First-principles data

r²SCAN+rVV10 predicts that N-covered Cu(100) at a coverage of 1.0 N atoms/nm², starting from the clean surface (1.01 nm² cell) (remark: from a provisional projection) has a mean ICOHP of the intact Cu–Cu back bonds before modification, for surface Cu bonded to 1 N of the added atoms of -0.88 eV and a final-state average ICOHP of the unbroken back bonds to Cu of surface Cu atoms having 1 added N neighbours of -0.74 eV.